DFT results

| Compound | Space group | Case | Method | Remark | Interaction energy of the pair (negative for attraction) [eV] |
|---|---|---|---|---|---|
| Hg<sub>5</sub>BiTe<sub>6</sub> | No. 1 | near configuration | SCAN+rVV10 | doubtful: it includes the strain energy of another functional's geometry | -0.303 |